Simulation summary

| crystal | case | functional | remark | result |
|---|---|---|---|---|
| In-Ga-Zn oxide (amorphous, 1:2:1 metal atomic ratio) | O atom (bonded to 2 Ga and 1 Zn at 1.82 to 2.00 Å), undefected host, quenched structure no. 4 | LAK on r2SCAN geometries | such values missed their lab check; a learned potential made the glass | C_Q(¹⁷O) 4.78 MHz |
| amorphous In-Zn oxide (In:Zn = 1:1) | O atom (bonded to 2 In and 2 Zn; 3.89 Å from the defect) at interstitial H (charge +1; as a hydroxyl; nearest metals In at 2.5 Å, In at 2.7 Å, In at 2.7 Å, Zn at 2.8 Å and Zn at 2.9 Å) | r2SCAN | such values missed their lab check; a learned potential made the glass; includes a lasting rearrangement of the glass | C_Q(¹⁷O) 0.93 MHz; EFG asymmetry parameter η 0.79 |
| In-Ga-Zn oxide (amorphous, 1:3:2 metal atomic ratio) | O atom (bonded to 1 In, 2 Ga and 1 Zn at 1.93 to 2.16 Å), undefected host, quenched structure no. 7 | r2SCAN | such values missed their lab check; a learned potential made the glass | C_Q(¹⁷O) -2.10 MHz; EFG asymmetry parameter η 0.67 |
| In-Ga-Zn oxide (amorphous, 10:1:1 metal atomic ratio) | O atom (bonded to 4 In; 3.94 Å from the defect) at an O vacancy holding one H (charge +1; as H on metal; the missing O was bonded to 4 In; nearest metals In at 2.0 Å, In at 2.3 Å, In at 2.6 Å, In at 2.7 Å and Ga at 3.4 Å) | HSE06 on r2SCAN geometries | such values missed their lab check; a learned potential made the glass | C_Q(¹⁷O) 2.48 MHz |
| a-InGaZnO4 | O atom (bonded to 2 In and 2 Zn; 4.00 Å from the defect) at interstitial H (charge +1; as a hydroxyl; nearest metals Ga at 2.5 Å, Zn at 2.5 Å, Zn at 2.5 Å, Zn at 2.6 Å and Ga at 3.0 Å) | LAK on r2SCAN geometries | such values missed their lab check; a learned potential made the glass; the sign means little, as η is near 1 | C_Q(¹⁷O) -2.29 MHz |
| amorphous In-Ga-Zn oxide (In:Ga:Zn = 4:1:1) | O atom (bonded to 3 In; to 3 In and 1 Ga without the defect; 2.81 Å from the defect) at an O vacancy (charge +2; the missing O was bonded to 2 In and 2 Ga; nearest metals Ga at 2.2 Å, In at 2.3 Å, In at 2.5 Å, Ga at 2.8 Å and Zn at 3.3 Å) | LAK on r2SCAN geometries | such values missed their lab check; a learned potential made the glass; includes a lasting rearrangement of the glass | C_Q(¹⁷O) 5.56 MHz |
| amorphous In-Ga oxide (In:Ga = 3:1) | O atom (bonded to 3 In; 2.70 Å from the defect) at an O vacancy holding one H (charge +1; as H on metal; the missing O was bonded to 4 In; nearest metals In at 2.1 Å, In at 2.2 Å, In at 2.3 Å, In at 3.0 Å and Ga at 3.3 Å) | LAK on r2SCAN geometries | such values missed their lab check; a learned potential made the glass | C_Q(¹⁷O) 4.62 MHz |
| In-Ga-Zn oxide (amorphous, 5:1:3 metal atomic ratio) | O atom (bonded to 4 In; 2.78 Å from the defect) at interstitial H (charge -1; as a hydroxyl; nearest metals Ga at 2.4 Å, In at 2.4 Å, In at 2.7 Å, Ga at 2.9 Å and In at 2.9 Å) | HSE06 on r2SCAN geometries | such values missed their lab check; a learned potential made the glass; the structure isn't a minimum in HSE06; metals trap two of the electrons, and in HSE06 such forms are almost never as stable as charge +1; includes a lasting rearrangement of the glass | C_Q(¹⁷O) -1.63 MHz |
| a-In2O3 | O atom (bonded to 4 In; 3.63 Å from the defect) at interstitial H (charge -1; as a hydroxyl; nearest metals In at 2.6 Å, In at 2.7 Å, In at 3.0 Å, In at 3.1 Å and In at 3.2 Å) | HSE06 on r2SCAN geometries | such values missed their lab check; a learned potential made the glass; it may ionize in a larger cell; metals trap two of the electrons, and in HSE06 such forms are almost never as stable as charge +1; includes a lasting rearrangement of the glass | C_Q(¹⁷O) -1.64 MHz |
| In-Ga-Zn oxide (amorphous, 4:2:3 metal atomic ratio) | O atom (bonded to 4 In; 3.99 Å from the defect) at an O vacancy holding one H (charge +1; as H on metal; the missing O was bonded to 3 In and 1 Zn; nearest metals In at 2.1 Å, In at 2.3 Å, Zn at 2.3 Å, In at 2.4 Å and Zn at 3.2 Å) | LAK on r2SCAN geometries | such values missed their lab check; a learned potential made the glass | C_Q(¹⁷O) -3.19 MHz |
| amorphous ternary oxide containing indium and zinc in a mole ratio of 2 to 1 | O atom (bonded to 4 In at 2.09 to 2.23 Å), undefected host, quenched structure no. 2 | HSE06 on r2SCAN geometries | such values missed their lab check; a learned potential made the glass | C_Q(¹⁷O) 1.62 MHz |
| In-Ga-Zn oxide (amorphous, 2:1:2 metal atomic ratio) | O atom (bonded to 3 In and 1 Zn; 3.33 Å from the defect) at an O vacancy holding two H (charge 0; as two H on metals; the missing O was bonded to 2 In, 1 Ga and 1 Zn; nearest metals Zn at 1.9 Å, In at 2.2 Å, Ga at 2.3 Å, In at 2.6 Å and Zn at 3.1 Å) | r2SCAN | such values missed their lab check; a learned potential made the glass; includes a lasting rearrangement of the glass; the sign means little, as η is near 1 | C_Q(¹⁷O) -1.93 MHz; EFG asymmetry parameter η 0.97 |
| In-Ga-Zn oxide (amorphous, 3:1:2 metal atomic ratio) | O atom (bonded to 3 In and 1 Ga; 3.84 Å from the defect) at interstitial H (charge -1; as a hydroxyl; nearest metals Zn at 2.2 Å, In at 2.4 Å, In at 2.6 Å, In at 2.7 Å and Ga at 3.0 Å) | r2SCAN | such values missed their lab check; a learned potential made the glass; metals trap two of the electrons, and in HSE06 such forms are almost never as stable as charge +1 | C_Q(¹⁷O) -4.22 MHz; EFG asymmetry parameter η 0.39 |
| In-Ga-Zn oxide (amorphous, 1:3:6 metal atomic ratio) | O atom (bonded to 1 Ga and 3 Zn; 3.92 Å from the defect) at interstitial H (charge -1; as H on metal; nearest metals Zn at 1.7 Å, Zn at 1.7 Å, Zn at 2.9 Å, Ga at 3.0 Å and Zn at 3.3 Å) | r2SCAN | such values missed their lab check; a learned potential made the glass; usually not the lowest form at this charge; includes a lasting rearrangement of the glass | C_Q(¹⁷O) 3.12 MHz; EFG asymmetry parameter η 0.67 |
| In-Ga-Zn oxide (amorphous, 2:1:1 metal atomic ratio) | O atom (bonded to 2 In and 1 Ga; 3.45 Å from the defect) at an O vacancy holding two H (charge +2; as one H on metal and a hydroxyl; the missing O was bonded to 3 In; nearest metals In at 1.9 Å, In at 2.1 Å, In at 2.3 Å, In at 3.1 Å and Ga at 3.3 Å) | LAK on r2SCAN geometries | such values missed their lab check; a learned potential made the glass | C_Q(¹⁷O) 3.10 MHz |
| In-Ga-Zn oxide (amorphous, 3:2:1 metal atomic ratio) | O atom (bonded to 2 In and 2 Ga; 3.37 Å from the defect) at an O vacancy holding one H (charge -1; as H on metal; the missing O was bonded to 2 In and 1 Zn; nearest metals In at 2.0 Å, Zn at 2.3 Å, In at 2.5 Å, Ga at 2.8 Å and Ga at 3.4 Å) | HSE06 on r2SCAN geometries | such values missed their lab check; a learned potential made the glass; it may ionize in a larger cell; metals trap two of the electrons, and in HSE06 such forms are almost never as stable as charge +1 | C_Q(¹⁷O) -3.13 MHz |
| In-Ga-Zn oxide (amorphous, 2:2:1 metal atomic ratio) | O atom (bonded to 2 In and 2 Ga at 1.83 to 2.64 Å), undefected host, quenched structure no. 6 | HSE06 on r2SCAN geometries | such values missed their lab check; a learned potential made the glass; the sign means little, as η is near 1 | C_Q(¹⁷O) -3.26 MHz |
| amorphous ternary oxide containing indium and zinc in a mole ratio of 1 to 5 | O atom (bonded to 1 In and 3 Zn at 1.96 to 2.09 Å), undefected host, quenched structure no. 1 | r2SCAN | such values missed their lab check; a learned potential made the glass | C_Q(¹⁷O) -1.95 MHz; EFG asymmetry parameter η 0.53 |
| amorphous Ga-Zn oxide (Ga:Zn = 2:1) | O atom (bonded to 3 Ga and 1 Zn; to 3 Ga without the defect; 2.61 Å from the defect) at an O vacancy holding one H (charge +1; as H on metal; the missing O was bonded to 2 Ga and 1 Zn; nearest metals Ga at 1.8 Å, Zn at 2.0 Å, Ga at 2.5 Å, Zn at 3.1 Å and Ga at 3.3 Å) | r2SCAN | such values missed their lab check; a learned potential made the glass | C_Q(¹⁷O) 3.21 MHz; EFG asymmetry parameter η 0.56 |
| In-Ga-Zn oxide (amorphous, 5:1:6 metal atomic ratio) | O atom (bonded to 2 In and 1 Zn at 1.91 to 2.12 Å), undefected host, quenched structure no. 1 | HSE06 on r2SCAN geometries | such values missed their lab check; a learned potential made the glass | C_Q(¹⁷O) 2.24 MHz |
| amorphous In-Zn oxide (In:Zn = 1:3) | O atom (bonded to 1 In and 3 Zn; 2.69 Å from the defect) at interstitial H (charge +1; as a hydroxyl; nearest metals Zn at 2.5 Å, Zn at 2.5 Å, Zn at 2.6 Å, Zn at 2.6 Å and Zn at 2.6 Å) | r2SCAN | such values missed their lab check; a learned potential made the glass; includes a lasting rearrangement of the glass | C_Q(¹⁷O) 3.04 MHz; EFG asymmetry parameter η 0.46 |